Compound & Symmetry & Case & Functional & Remark & ω$_{max}$(Γ) [cm^-1] \\
\hline
C$_{5}$H$_{7}$N$_{3}$O$_{3}$ & P2$_{1}$/c, #14 & at 4 GPa & rVV10 & without LO-TO splitting & 3162 \\
Mo$_{4}$ScV & C2/m, #12 & - & PET-OMat-S (machine-learned potential) & without LO-TO splitting & 277 \\
InGa2AlSb4 & I-4 & - & DFT (PBEsol) & without LO-TO splitting & 299 \\
C$_{5}$H$_{4}$N$_{2}$Se$_{2}$ & P2$_{1}$/m, #11 & - & rVV10 & without LO-TO splitting & 3150 \\
CoCuRu & Pmm2, #25 & - & PET-OMat-S (machine-learned potential) & without LO-TO splitting & 248 \\
Mo2RuCo & P4/mmm & - & DFT (PBEsol) & without LO-TO splitting & 247 \\
K2Pt4SeS5 & Cm & - & PET-OMat-S (machine-learned potential) & without LO-TO splitting & 339 \\
BiPd$_{6}$Ta & P4/mmm, #123 & - & hybrid DFT (HSE06) & without LO-TO splitting & 209 \\
CsTlIn2ICl3 & Pm, no. 6 & - & DFT (PBEsol) & without LO-TO splitting & 148 \\
BiCaFSe$_{2}$ & P4/nmm, #129 & - & DFT (PBEsol) & without LO-TO splitting & 321 \\
Ba2GaNbO6 & P4/mmm & -2.4% uniaxial strain along [100], other dimensions held & DFT (r2SCAN) & without LO-TO splitting & 694 \\
BiO$_{4}$Yb & I4$_{1}$/amd, #141 & - & DFT (PBEsol) & without LO-TO splitting & 692 \\
CaI$_{4}$Sn & C2/m, #12 & - & r2SCAN+rVV10 & without LO-TO splitting & 194 \\
Co$_{2}$ErZr & P4/mmm, #123 & - & MACE-MPA-0 (machine-learned potential) & without LO-TO splitting & 176 \\
AsBaRb & P-62m, #189 & - & SevenNet-0 (machine-learned potential) & without LO-TO splitting & 116 \\
CuTe$_{2}$Tl & P-4m2, #115 & - & WC & without LO-TO splitting & 178 \\